Calculations on the band of the O-H stretch of hydrogen-bonded OH bonded to two Zn (one mode per cell) at the reacting site before the step O-H* + O-AlMe2* → (O)2AlMe* + CH4 (earlier: AlMe3 monomer binds at O-H and loses Me as CH4) on amorphous InGaZnO4 with 6.9 OH per nm² (1.2 nm² cell) with r2SCAN+rVV10 (remark: one small patch, and a learned potential made the glass; noisy force constants) yield a longitudinal interatomic force constant (Cartesian IFC) of the bond of 44.2 eV/Å².

Calculations on the band of the symmetric N-C stretch of CH3 bonded to N (mixed with the rock of CH3 bonded to N; 3 modes per cell) at the reacting site after the step O-H* + Hf(NMe2)4 → O-Hf(NMe2)3* + HNMe2 on AlN(10-10) slab with a single H adsorbed on every top-layer N and a single OH on every top-layer Al (cell area 0.9 nm²) with r2SCAN+rVV10 (remark: noisy force constants; the product may have lower forms) yield a longitudinal interatomic force constant (Cartesian IFC) of the bond of 20.3 eV/Å² and a band composition (share of the assigned motion) of 74 %.